DFT results

formula & case & functional & remark & quadrupole coupling C_Q of ¹⁷O [MHz] \\
\hline
amorphous InGaZnO4 of low density (5.24 g/cm³) & O atom (bonded to 1 In and 2 Ga; 3.00 Å from the defect) at an O vacancy (charge 0; the missing O was bonded to 2 Ga and 1 Zn; nearest metals Ga at 1.6 Å, Ga at 1.7 Å, Zn at 2.6 Å, Ga at 3.3 Å and Zn at 3.5 Å) & LAK on r2SCAN geometries & such values missed their lab check; a learned potential made the glass & 5.06 \\